* Ga1 Ir2 Sc1 [Fm3̄m], biaxially strained by +1% in the (110) plane: WC density of states within about 0.2 eV of the Fermi energy 0.123 states/eV per atom